Simulation summary

At the DFT-r2SCAN level, Rh in Fm-3m (under a constant hydrostatic pressure of 8 GPa, in tension along [111], other stresses relaxed, stress and strain counted from the hydrostatic state) (remark: run without spin, though a magnetic state lies lower at the highest stress; past the first instability in r2SCAN) shows a distance between the Rh-Rh neighbours that the load stretches most (at 10% tensile strain) of 2.830 Å, a distance between the Rh-Rh neighbours that the load stretches most (at 12.5% tensile strain) of 2.873 Å, a distance between the Rh-Rh neighbours that the load stretches most (at 15% tensile strain) of 2.917 Å, a distance between the Rh-Rh neighbours that the load stretches most (at 17.5% tensile strain) of 2.961 Å, a distance between the Rh-Rh neighbours that the load stretches most (at 20% tensile strain) of 3.006 Å and a distance between the Rh-Rh neighbours that the load stretches most (at 22.5% tensile strain) of 3.052 Å.